r2SCAN+rVV10 gives polar orthorhombic (Pca21) HfO2 with La on 6.25% of the cation sites and compensating vacancies on 1.56% of the O sites ((111) film, biaxial strain ε = +3%, one quasi-random cation arrangement in a Hf30La2O63 cell) a mean Born effective charge of La of 4.25 e, a mean Born effective charge of Hf of 5.18 e and a mean Born effective charge of O of -2.60 e.
r2SCAN+rVV10 predicts that La/F co-substituted tetragonal HfO2 of space group P42/nmc, with La on 12.5% of cation sites and F on 6.25% of anion sites (fully relaxed, single Hf28La4O60F4 SQS) (remark: the tetragonal cell is distorted, and is tetragonal only on average) has a mean Born effective charge of La of 4.19 e, a mean Born effective charge of Hf of 5.20 e, a mean Born effective charge of O of -2.60 e and a mean Born effective charge of F of -1.55 e.